DFT results

crystal  space group  case  method  remark  surface formation energy [J/m^2]
AgAl6  R-3, rhombohedral  (11-20) face, thickness t = 7.5 Å  LDA  doubtful: it includes the strain energy of another functional's geometry  1.08
TiRuNiAl  P4mm  (110) surface, 6.5 Å film  PET-OMat-S (machine-learned potential)  -  1.92